## Al$_{3}$Zn$_{5}$ (space group #65)
r²SCAN results
d$_{NN}$(Zn–Al): 2.75 Å

## CsAgScCl5 (space group C2/c)
HSE06 results
computed E$_{g}$^dir: 4.15 eV
computed energy gap including spin-orbit interaction: 4.13 eV

## Au7Zn2Ga (space group C2/c)
r²SCAN results
magnitude of C$_{Q}$(Ga): 15.0 MHz
position of the highest-frequency peak in the gallium NQR spectrum: 8.18 MHz

## SnTe$_{3}$ (space group #129)
r2SCAN+rVV10 results
D(E$_{F}$) with spin-orbit interaction: 0.45 per eV per atom

## TaWZn4 (space group F-43m)
r²SCAN results
bare Drude plasma energy: 3.62 eV
energy of the lowest plasmon mode: 17.37 eV
fraction of incident sunlight absorbed by an opaque specimen: 47 %
light transmittance τ$_{v}$ of a 10 nm layer: 23 %
mean imaginary dielectric constant ε₂ due to interband transitions at wavelengths of 800 to 2500 nm: 29

## CuSr$_{2}$O$_{2}$ICl (space group #107)
r2SCAN+rVV10 shifted to the HSE06 gap results
long-wavelength refractive index: 2.10
ε$_{inf}$: 4.40
n at 589 nm: 2.29
long-wavelength birefringence: 0.252
optical anisotropy Δn (589 nm): 0.470
photon energy at which the direct absorption coefficient reaches 1 μm⁻¹: 2.69 eV

## Al$_{2}$Cs$_{2}$O$_{3}$F$_{2}$ (space group #12)
r²SCAN results
average Cs Bader charge: 0.88 e
average Al Bader charge: 2.57 e
average O Bader charge: -1.70 e
average F Bader charge: -0.91 e

## Y$_{2}$CSb (space group #166)
r²SCAN results
d$_{NN}$(Y–C): 2.51 Å
d$_{NN}$(Y–Sb): 3.22 Å

## LiPaI4 (space group C2/m)
r2SCAN+rVV10 shifted to the HSE06 gap results
long-wavelength refractive index: 2.39
ε$_{inf}$: 5.72
n at 589 nm: 2.31
long-wavelength birefringence: 0.557
optical anisotropy Δn (589 nm): 0.117
photon energy at which the direct absorption coefficient reaches 1 μm⁻¹: 0.91 eV

## Bi$_{2}$InAu$_{3}$ (space group #63)
r2SCAN+rVV10 results
bulk modulus B$_{0}$: 89 GPa

## Mn$_{3}$SbP$_{6}$O$_{24}$ (space group #146)
r2SCAN+U results
computed E$_{CBM}$ − E$_{VBM}$ in the gapped spin channel: 2.37 eV

## SnZn$_{4}$Ba$_{2}$Si$_{3}$ (space group #99)
r²SCAN results
imaginary part of the interband dielectric function at 0.5 eV: 18
imaginary part of the interband dielectric function at 0.75 eV: 15
imaginary part of the interband dielectric function at 1 eV: 13
imaginary part of the interband dielectric function at 1.25 eV: 18
imaginary part of the interband dielectric function at 1.5 eV: 19
imaginary part of the interband dielectric function at 2 eV: 21

## Mo$_{6}$YTe$_{8}$ (space group #148)
r2SCAN+rVV10 results
bare Drude plasma energy: 1.31 eV
minimum Drude plasma frequency over polarization directions: 1.16 eV
energy of the lowest plasmon mode: 19.57 eV
fraction of incident sunlight absorbed by an opaque specimen: 57 %
light transmittance τ$_{v}$ of a 10 nm layer: 25 %
spectral width of the indefinite-permittivity range: 0.00 eV

## Sn$_{2}$RhMg$_{3}$ (space group #71)
r²SCAN results
shear modulus: 20.2 GPa
Young's modulus of elasticity: 55.1 GPa
Poisson's ratio: 0.36
mass per unit volume: 5.54 g/cc
bulk modulus under hydrostatic loading: 67.0 GPa
universal anisotropy factor A$_{U}$: 4.5

## AgPt$_{3}$Sr$_{2}$Ge$_{4}$ (space group #115)
r²SCAN results
ε$_{1}$ at 633 nm: -10
imaginary relative permittivity (2nk) at 633 nm: 13

## WOF3 (space group P212121)
r2SCAN+U results
stiffness coefficient c$_{44}$: 36.0 GPa
stiffness coefficient c$_{55}$: 40.4 GPa
stiffness coefficient c$_{66}$: 24.3 GPa

## CuNi$_{3}$Sc$_{4}$ (space group #123)
r²SCAN results
Sc 3d contribution to N(E$_{F}$) in states per eV per Sc atom: 0.57
Ni 3d contribution to N(E$_{F}$) in states per eV per Ni atom: 0.39
Cu 3d contribution to N(E$_{F}$) in states per eV per Cu atom: 0.11

## ZrY$_{4}$Sb$_{5}$ (space group #139)
r2SCAN+rVV10 results
ε$_{1}$ at 633 nm: 7.8
imaginary relative permittivity (2nk) at 633 nm: 11

## MnBi$_{3}$Ag$_{3}$Se$_{8}$ (space group #166)
r2SCAN+SOC results
orbital contribution to the Ag magnetic moment with spins oriented along the c axis: 0.003 μB
orbital contribution to the Bi magnetic moment with spins oriented along the c axis: -0.002 μB
orbital contribution to the Mn magnetic moment with spins oriented along the c axis: 0.025 μB
Ag orbital moment for magnetization along the a axis: 0.002 μB
Bi orbital moment for magnetization along the a axis: -0.003 μB
Mn orbital moment for magnetization along the a axis: 0.031 μB

## CrGdCsS$_{3}$ (space group #63)
r2SCAN+rVV10 results
V/N: 27 Å3/atom

## Ga2Si2O7 (space group C2/m)
r²SCAN results
density of states effective mass for electrons: 0.40 m₀
effective density of states for electrons at T = 300 K: 6.4e+18 per cm³
energy separation to the next conduction band: 2.92 eV
m$_{h}$: 3.5 m₀
hole DOS effective mass: 5.8 m₀
N$_{v}$ at 300 K: 3.5e+20 per cm³

## IrFeZn$_{2}$O$_{6}$ (space group #14)
r2SCAN+U results
Fe-site μ$_{spin}$ magnitude (incl. SOC): 3.89 μB
Ir-site μ$_{spin}$ magnitude (incl. SOC): 0.63 μB
net μ$_{spin}$ (SOC): 3.20 μB per formula unit

## RhHfSc (space group #129)
r²SCAN results
Sc-site μ$_{spin}$ magnitude (incl. SOC): 0.35 μB
net μ$_{spin}$ (SOC): 0.70 μB per formula unit

## RaB$_{2}$F$_{8}$ (space group #12)
r²SCAN results
electron effective mass at 7° from the c axis: 0.47 m₀
electron effective mass along b: 0.64 m₀
effective electron mass at 7° to the a* axis: 0.69 m₀